Simulation summary

F4̄3m GaP(110) with an I4̄2d CuGaS₂(110) overlayer was studied in DFT-HSE06 (remark: this method missed its lab check), where its electron barrier from the substrate into the film equals -0.17 eV. I4₁/amd MoB(001) covered by P6₃/mmc Lu(0001) was studied in r2SCAN+rVV10, where its interface separation energy equals 3.99 J/m^2, its minimum distance across the interface d_min equals 2.38 angstrom and its interfacial contact potential equals -1.23 eV. the YIr₂–O-terminated diamond(100) interface was studied in DFT-r2SCAN, where its interface energy per unit area equals -2.90 J/m^2. Within r2SCAN+rVV10 with HSE06 band edges, Pnma LaInO₃(110) with a P6₃mc GaN(112̄0) overlayer is found to have a hole barrier from the film into the substrate of 1.40 eV and an electron barrier from the substrate into the film of 0.25 eV. Within DFT-r2SCAN, crystalline WZrN₂/a-Al₂O₃, with 2 interfacial O atoms per nm² (remark: a learned potential made the glass) is found to have a work function of the separated electrode of 5.110 eV and a rigid work of separation of 2.171 J/m^2. Pnma CaZrO₃(001) covered by P4₂/mnm MoO₂(100) was studied in r2SCAN+rVV10 (remark: this method failed a lab check: work of separation), where its interface separation energy equals 1.24 J/m^2. amorphous GaLuO3 on 4H-SiC was studied in DFT-r2SCAN (remark: a learned potential made the glass), where its dielectric layer mass density equals 7.320 g/cm^3 and its relative permittivity of the insulating film at optical frequencies equals 3.510. Within r2SCAN+rVV10 with HSE06 band edges, an I4/mmm Pt₂Si(112) contact to R3m RbIO₃(112̄0) (remark: this method failed a lab check: a barrier's change between two metals on one substrate) is found to have a Schottky barrier to the conduction band of 0.90 eV and a Schottky barrier to the valence band of 2.69 eV.